Computed values

* hexagonal LaTlSSe (space group P-6m2, no. 187): PBEsol elastic constant C$_{13}$ 29.93 GPa, elastic constant C$_{33}$ 63.25 GPa, elastic constant C$_{44}$ 20.51 GPa, Poisson's ratio (Voigt–Reuss–Hill average) 0.302, aggregate compressional wave velocity V$_P$ 3.274 km/s, speed of sound (shear waves, polycrystal) 1.744 km/s
* tetragonal CaCu$_2$SiO$_4$ (space group I-42m, no. 121): HSE06 (remark: doubtful: it relaxed to a cell whose proportions differ from the given one's by over 8%) elastic constant C$_{13}$ 96.01 GPa, elastic constant C$_{33}$ 88.49 GPa, elastic constant C$_{44}$ 48.46 GPa, Poisson's ratio (Voigt–Reuss–Hill average) 0.365, aggregate compressional wave velocity V$_P$ 5.665 km/s, speed of sound (shear waves, polycrystal) 2.609 km/s